Computed values

DFT (PBEsol) gives Zn2PtMg (I4/mmm, tetragonal) a formation energy per atom of -0.50 eV per atom.
r²SCAN+rVV10 predicts that AlSrNaH2F4 (P3, trigonal) has a formation energy per atom of -2.70 eV per atom.
DFT (r2SCAN) gives PbPdGe (P213, cubic) a formation energy per atom of -0.12 eV per atom.
DFT (r2SCAN) gives AlLaBr6 (P-1, triclinic) a formation energy per atom of -1.78 eV per atom.
r²SCAN+rVV10 gives TlPt2S3 (P-3m1) a formation energy per atom of -0.53 eV per atom.
DFT (r2SCAN) predicts that PtTe2 (platinum ditelluride) (P21/c, monoclinic) has a formation energy per atom of -0.31 eV per atom. When PtTe2 (P-3m1) is measured, the formation enthalpy is -14 kcal/mol (298 K).
r²SCAN+rVV10 predicts that NO2 (nitrogen dioxide) (P21, monoclinic) has a formation energy per atom of -0.16 eV per atom.
DFT (r2SCAN) gives ZnY18Ca12Ge18 (R-3m, rhombohedral) a formation energy per atom of -0.83 eV per atom.
r²SCANh gives Ca15Ge8SiO32 (P1, triclinic) a formation energy per atom of -2.77 eV per atom.
SCAN predicts that TaAg3Te4 (P-43m, cubic) has a formation energy per atom of -0.23 eV per atom.
r²SCAN+rVV10 gives K2PdAs2 (Cmcm) a formation energy per atom of -0.43 eV per atom.
DFT (r2SCAN) predicts that Hf7SnO16 (P1) has a formation energy per atom of -3.53 eV per atom.
DFT (r2SCAN) gives TbCrSi (P4/nmm) a formation energy per atom of -0.59 eV per atom.
DFT (r2SCAN) gives Zn2CuNi12Ta (I4/mmm, tetragonal) a formation energy per atom of -0.14 eV per atom.
DFT (r2SCAN) predicts that V5Nb5K6O28 (Cm, monoclinic) has a formation energy per atom of -2.68 eV per atom.
r²SCAN+rVV10 predicts that NbS2 (niobium disulfide) (Ama2, orthorhombic) has a formation energy per atom of -1.21 eV per atom. Measurements on NbS2 (phase not stated) find a formation enthalpy of -356 kJ/mol (298.15 K).